At the DFT (PBEsol) level, InAg7O4 [R-3m] shows an effective mass of electrons of 0.22 m_e.